Simulation summary

Pt₁₀NiPd (space group P2/m) / r2SCAN+rVV10 / D(E) averaged from about 0.4 eV below to about 0.4 eV above E_F 1.000 states/eV per atom / spin polarization around the Fermi energy -5.34 % / largest atomic spin magnetic moment 1.164 μ_B